Within PBE, the ZrP2 (010) surface (Pnma) (5.3 Å slab) is found to have a mean nearest-neighbour distance of 2.348 Å, an extent of the slab's atomic coordinates along the surface normal of 3.923 Å and a shortest nearest-neighbor distance of 2.203 Å.

Within PBEsol, the (110) surface of ZrTiO4 (C2/m) (10.9 Å film) is found to have a mean nearest-neighbour distance of 1.899 Å, an extent of the slab's atomic coordinates along the surface normal of 9.646 Å and a shortest nearest-neighbor distance of 1.775 Å.

Within PBEsol, the (10-10) surface of NbCu (P63/mmc) (13.8 Å film) is found to have a mean nearest-neighbour distance of 2.398 Å, an extent of the slab's atomic coordinates along the surface normal of 11.28 Å and a shortest nearest-neighbor distance of 2.225 Å.

Within PBEsol, the TiW (100) surface (Cmmm) (4.7 Å slab) is found to have a mean nearest-neighbour distance of 2.606 Å, an extent of the slab's atomic coordinates along the surface normal of 2.988 Å and a shortest nearest-neighbor distance of 2.566 Å.

Within PBEsol, the (100) surface of AgCuIn4 (I422) (6.8 Å film) is found to have a mean nearest-neighbour distance of 2.722 Å, an extent of the slab's atomic coordinates along the surface normal of 5.501 Å and a shortest nearest-neighbor distance of 2.694 Å.

the rock-salt CsF (110) surface (Fm-3m) (4.3 Å slab) was studied in PBEsol, where its mean nearest-neighbour distance equals 2.720 Å, its extent of the slab's atomic coordinates along the surface normal equals 2.085 Å and its shortest nearest-neighbor distance equals 2.720 Å.

The (001) surface of MgGeO2 (Pnma) (5.0 Å film) was studied in r2SCAN, where its mean nearest-neighbour distance equals 1.877 Å, its extent of the slab's atomic coordinates along the surface normal equals 3.768 Å and its shortest nearest-neighbor distance equals 1.825 Å.

Within PBE+D3(BJ), a nanosheet of Ga2SeS (P3m1) (2 ML) is found to have a mean nearest-neighbour distance of 2.409 Å, a geometric thickness (center to center of the outermost atoms) of 12.47 Å and a mean spacing of neighbouring layers of 7.663 Å.

Within r2SCAN, the rutile GeO2 (101) surface (9.7 Å slab) is found to have a mean nearest-neighbour distance of 1.804 Å, an extent of the slab's atomic coordinates along the surface normal of 9.009 Å and a shortest nearest-neighbor distance of 1.746 Å.

Within PBE, the (010) surface of ScAlGaN3 (C2/c) (4.6 Å film) is found to have a mean nearest-neighbour distance of 2.063 Å, an extent of the slab's atomic coordinates along the surface normal of 2.973 Å and a shortest nearest-neighbor distance of 2.034 Å.

Within PBEsol, the GaAl6 (100) surface (C2/m) (4.7 Å slab) is found to have a mean nearest-neighbour distance of 2.778 Å, an extent of the slab's atomic coordinates along the surface normal of 3.803 Å and a shortest nearest-neighbor distance of 2.759 Å.

The (100) surface of PdNiGe (P4/nmm) (3.6 Å film) was studied in PBE, where its mean nearest-neighbour distance equals 2.446 Å, its extent of the slab's atomic coordinates along the surface normal equals 2.029 Å and its shortest nearest-neighbor distance equals 2.404 Å.

Within PBE+D3(BJ), a sheet of 1T-HfS2 (P-3m1) (5 layers) is found to have a mean nearest-neighbour distance of 2.542 Å, a geometric thickness (center to center of the outermost atoms) of 25.92 Å and a mean spacing of neighbouring layers of 5.750 Å.

The (11-20) surface of In3Al2As5 (R3m) (6.3 Å film) was studied in r2SCAN, where its mean nearest-neighbour distance equals 2.531 Å, its extent of the slab's atomic coordinates along the surface normal equals 4.879 Å and its shortest nearest-neighbor distance equals 2.414 Å.

Within PBEsol, the (010) surface of FeB-type LaSi (Pnma) (7.9 Å film) is found to have a mean nearest-neighbour distance of 2.743 Å, an extent of the slab's atomic coordinates along the surface normal of 6.117 Å and a shortest nearest-neighbor distance of 2.371 Å.

The (110) surface of NbP (I41md) (8.2 Å film) was studied in LDA, where its mean nearest-neighbour distance equals 2.445 Å, its extent of the slab's atomic coordinates along the surface normal equals 7.090 Å and its shortest nearest-neighbor distance equals 2.365 Å.